Computed values

Crystal  Space group  Theory  Theoretical band gap [eV]
SrAl  P6₃/mmc, No. 194  DFT-PBEsol  0.00